First-principles data

Task: estimate the r2SCAN molecular dynamics result for one impact of a neutral 6.8 eV Xe atom on bare Pt(111) (incident at 45° from the normal, on a line that passes 1.84 Å from Pt at the top and 1.91 Å from Pt at the top, slab at 0 K, depths below the host's highest atom, negative above it) (remark: one trajectory, not a mean).
Answer: projectile kinetic energy at 113 fs 4.38 eV, projectile kinetic energy at 134.2 fs 3.92 eV, projectile kinetic energy at 189.1 fs 3.91 eV, projectile kinetic energy at 242.4 fs 4.11 eV, projectile kinetic energy at 295.2 fs 4.11 eV and projectile kinetic energy at 348.2 fs 4.06 eV

Task: estimate the r2SCAN molecular dynamics result for one impact of a neutral 15 eV Ar atom on bare monoclinic HfO2(-111) (incident along the normal, on a line that passes 0.80 Å from O 1.2 Å below the top and 1.59 Å from Hf 1.2 Å below the top, slab at 0 K, depths below the host's highest atom, negative above it) (remark: the total energy wasn't well conserved; one trajectory, not a mean).
Answer: projectile kinetic energy at 53.2 fs 1.51 eV, projectile kinetic energy at 75.5 fs 1.56 eV, projectile kinetic energy at 114.5 fs 2.74 eV, projectile kinetic energy at 132.5 fs 2.92 eV, projectile kinetic energy at 150.5 fs 2.93 eV and projectile kinetic energy at 186 fs 2.91 eV

Task: estimate the r2SCAN molecular dynamics result for one impact of a neutral 15 eV He atom on bare W(100) (incident along the normal, on a line that passes 0.81 Å from W at the top and 1.67 Å from W 1.5 Å below the top, slab at 0 K, depths below the host's highest atom, negative above it) (remark: one trajectory, not a mean).
Answer: projectile kinetic energy at 14.1 fs 11.73 eV, projectile kinetic energy at 16.8 fs 11.78 eV, projectile kinetic energy at 22.5 fs 8.41 eV, projectile kinetic energy at 28.5 fs 13.15 eV, projectile kinetic energy at 31.1 fs 13.71 eV and projectile kinetic energy at 36.1 fs 14.07 eV

Task: estimate the r2SCAN molecular dynamics result for one impact of a neutral 5 eV H atom on Cl/Si(100)-(2×1) (two Cl per dimer, one on each atom) (incident along the normal, on a line that passes 1.91 Å from Si 1.2 Å below the top and 0.14 Å from Si 2.5 Å below the top, slab at 0 K, depths below the host's highest atom, negative above it) (remark: one trajectory, not a mean).
Answer: projectile kinetic energy at 0.3 fs 5.04 eV, projectile kinetic energy at 2.3 fs 5.01 eV, projectile kinetic energy at 4.4 fs 4.99 eV, projectile kinetic energy at 6.4 fs 5.04 eV, projectile kinetic energy at 8.4 fs 5.14 eV and projectile kinetic energy at 10.4 fs 5.25 eV

Task: estimate the r2SCAN molecular dynamics result for one impact of a neutral 5 eV Ar atom on (0001) plane of graphite (θ_i = 60° from the normal, impact parameters b_1 = 1.74 Å and b_2 = 1.03 Å (both top-layer C), T_s = 0 K, at F_max on the projectile) (remark: the total energy wasn't well conserved; one trajectory, not a mean).
Answer: E_kin of the projectile 3.79 eV

Task: estimate the r2SCAN molecular dynamics result for one impact of a neutral 25 eV Ar atom on amorphous SiO2 with 1.4 free OH per nm² (incident along the normal, on a line that passes 0.34 Å from O 0.6 Å below the top and 1.46 Å from Si 1.2 Å below the top, slab at 0 K, depths below the host's highest atom, negative above it) (remark: the total energy wasn't well conserved; one trajectory, not a mean; a learned potential made the glass).
Answer: projectile kinetic energy at 1.2 fs 25.01 eV, projectile kinetic energy at 7.1 fs 24.83 eV, projectile kinetic energy at 13.1 fs 22.91 eV, projectile kinetic energy at 19.8 fs 13.08 eV, projectile kinetic energy at 21.3 fs 10.43 eV and projectile kinetic energy at 32 fs 3.59 eV